Computed values

monoclinic In2Cu2La (space group C2/m) by r²SCAN => volume-specific absorption cross-section σ_abs/V of a small sphere in H₂O (400–700 nm) 18 μm²/μm³, volume-specific absorption cross-section σ_abs/V of a small sphere in H₂O (700–1350 nm) 6.1 μm²/μm³